Simulation summary

Compound & Symmetry & System & Method & Remark & Result \\
\hline
intermediate species in Mo–O bond rupture via F⁻ attack on MoO$_{2}$(OH)-OMoO$_{2}$OH (a molecular model of MoO$_{3}$) in aqueous medium & - & no further explicit waters, etchant at 1 mol/L, a path on which the metal first binds the new group; at this point: with the bond whole and a new group other than water on the metal & B3LYP-D4/C-PCM & - & Mo-O bond distance (bond to the leaving group) 1.862 Å; internuclear separation R(Mo–F) of the new bond 1.904 Å; angle between the newly bound group and the leaving group at the reaction center 128 deg \\
α-quartz SiO2 & P3221 & Ga on Si's site next to Ga on Si's site, charge -1, spin 1/2, about C1 symmetry, nucleus: Si with 4 O at 1.58 to 1.63 Å, 3.62 Å from the atom with the most spin & HSE & the isotropic part lacks core polarization & isotropic ²⁹Si hyperfine parameter A$_{iso}$ 1.12 MHz; A$_{dip}$(²⁹Si) (A∥ = A$_{iso}$ + 2A_dip) -0.31 MHz \\